| formula | case | method | remark | result |
|---|---|---|---|---|
| Ti vacancy in a stack of amorphous HfO2 between TiN(001) electrodes with 5.2 more O per nm² | 6-fold N-coordinated site in the electrode, 4.3 Å from interface 1, 8.6×10¹³ cm⁻² | LAK | one site in one model; not checked against measurements | defect formation energy with EF at the electrode Fermi level, relative to bulk hcp Ti 2.50 eV |
| Ti_Si in the a-HfO2/a-SiO2 stack between TiN(001) contacts with 1.7 excess O per nm² | 2.8 Å from the electrode's outer plane at interface 2 (with the amorphous SiO2), at a site bonded to 4 O, 8.6×10¹³ per cm² | DFT (PBEsol) | one site in one model; not checked against measurements | formation energy at the electrode's Fermi level (against hcp Ti and Si) -0.58 eV |
| H_i in an a-SiO2 stack between TaN(001) electrodes with 4.0 O/nm² in excess | electrode side of interface 1, 3.2 Å from the interface, 8.0×10¹³ /cm² | DFT (PBEsol) | one site in one model; not checked against measurements | defect formation energy at the electrode Fermi level, referenced to H2 molecules 1.38 eV |
| substitutional Cl at the O site in amorphous HfO2 between two Ru(0001) electrodes | in amorphous HfO2, 8.6 Å from the outermost electrode layer at interface 1, site with 3 Hf nearest neighbours, areal density 10.5×10¹³ cm⁻² | LAK | one site in one model; includes a wider rearrangement of the stack; not checked against measurements | E_f(EF,electrode) relative to molecular Cl2 and molecular O2 1.95 eV |
| an O vacancy in a stack of monoclinic HfO2(010) between Mo(110) electrodes | 6.7 Å from the electrode's outer plane at interface 1, in the monoclinic HfO2, at a site bonded to 4 Hf, 9.4×10¹³ per cm² | LAK | one site in one model; not checked against measurements | defect formation energy at the electrode Fermi level, referenced to O2 molecules 6.69 eV; gettering energy of this site's O into interior interstitial sites of the electrode (negative = favorable) 6.08 eV; ΔE for O transfer from this site to the nearest interface (negative = exothermic) 2.05 eV |